DFT results

compound  symmetry  functional  volume [Å³/atom]
Be3SiO5  #4  DFT (r2SCAN)  8.5
EuFe2Ge2  #139  DFT (r2SCAN)  17.7